{"formula": "gaseous CoCp(CO)(OH2)", "case": "name: aqua(carbonyl)(cyclopentadienyl)cobalt", "xc": "ωB97M-V//ωB97X-D3(BJ)", "remark": "a ground state's spin is unsure; spin-contaminated", "ΔE for cation relaxation from the neutral equilibrium structure [eV]": -0.65}